Calculated properties

| compound | space group | case | theory | result | expt. |
|---|---|---|---|---|---|
| Sc2Pt3CuSi4 | P-4m2 | Si_Pt[0] (5-fold site), periodic cell with 40 atoms | r²SCAN | mean outward relaxation of the nearest neighbours around the defect 0.028 Å; largest host-atom relaxation distance 0.056 Å | - |
| Na2In2SiS6 | Cc | B substituting for Si, 1 in 4 | HISS | computed max. energy gap near EF 2.275 eV; computed HOMO-LUMO gap 2.275 eV; total spin magnetic moment of the cell 1 Bohr magnetons; highest spin moment of any atom 0.280 Bohr magnetons | undoped Na2In2SiS6 (monoclinic, Cc): band gap = 3.27 eV |
| Hf2PdAu3 | P4mm | Zr substituting for Hf (next to 9 Au and 1 Pd), 1 in 8 | MACE-MPA-0 (machine-learned potential) | energy of substitution 0.0 eV | - |
| NaFeP | P4/nmm | - | PET-OMat-S (machine-learned potential) | G_Hill 37.94 GPa; Hill-averaged Young's modulus 91.91 GPa; C11 144.3 GPa; C12 39.93 GPa; C13 33.13 GPa; C33 48.04 GPa | - |
| Y3GeTe2 | Immm | - | HSE06 | density of electronic states g(E) within roughly 0.4 eV on either side of the Fermi level 0.289 states/eV per atom | - |
| Ta4Cr | - | (100) slab, thickness ≈ 7 Å, indexed as {210} in the underlying cubic cell, Hf substituted for the outermost Ta | HSE06 | computed bandgap energy 0.0 eV | - |
| Ga5AlP2As4 | Pmm2 | - | PBEsol+D3 | computed max. energy gap near EF 1.175 eV; computed HOMO-LUMO gap 1.175 eV | - |
| chalcopyrite CdGeP2 | I-42d | B substituting for Ge, 1 in 8 | PBEsol+D3(BJ) | computed max. energy gap near EF 1.023 eV; computed HOMO-LUMO gap 0.000 eV | undoped CdGeP2 (chalcopyrite, I-42d): band gap = 1.8 eV (298 K) |
| Y2ScIn2 | P4/mbm | - | MACE-MPA-0 (machine-learned potential) | C44 42.79 GPa; νH 0.285; polycrystalline P-wave velocity 4.091 km/s; transverse elastic wave velocity in the polycrystal 2.243 km/s; Debye temperature from elastic wave velocities 246.1 K | - |
| Sc3PdGa5 | P31m | neutral Sc vacancy, 27-atom cell | PBEsol | density of electronic states g(E) within roughly 0.4 eV on either side of the Fermi level 0.384 states/eV per atom | - |
| K2PdSSe | Cm | - | MACE-MPA-0+D3(BJ) (machine-learned potential) | Debye temperature from elastic wave velocities 232.7 K | - |
| La3Ru2Cu4 (010) surface | C2/m | thickness t = 6.3 Å | HSE06 | density of electronic states g(E) within roughly 0.2 eV on either side of the Fermi level 0.453 states/eV per atom | - |
| TiTaNbCo9 | Amm2 | - | HSE06 | density of electronic states g(E) within roughly 0.4 eV on either side of the Fermi level 0.275 states/eV per atom | - |
| CeCuAl (10-10) surface | P-62m | thickness t = 5.9 Å | PBEsol | density of electronic states g(E) within roughly 0.2 eV on either side of the Fermi level 3.007 states/eV per atom; near-EF spin polarization 66.75 %; highest spin moment of any atom 0.935 Bohr magnetons | - |
| ScNbCo2 | P4/mmm | (110) surface, 6.4 Å film | r²SCAN | density of electronic states g(E) within roughly 0.2 eV on either side of the Fermi level 0.597 states/eV per atom; near-EF spin polarization -8.84 %; highest spin moment of any atom 1.197 Bohr magnetons | - |
| Zn5SSe3Te | R3m | Br substituting for S, 1 in 4 | PBEsol | energy of substitution 1.4 eV | - |